HLE16 gives triclinic LiMnPO5 (P-1, No. 2) a largest on-site spin moment of 3.275 Bohr magnetons. HSE06 predicts that ZrNbPd12Sb2 (I4/mmm) has a density of states N(E) averaged over approximately E_F ± 0.4 eV of 0.361 states/eV per atom.